Calculated properties

Formula  Space group  Functional  Shear modulus [GPa]  Young's modulus [GPa]
OsSiTe  P2₁/c  r²SCAN+rVV10  114  276
ScMgRuH6  F-43m  DFT (r2SCAN)  30  80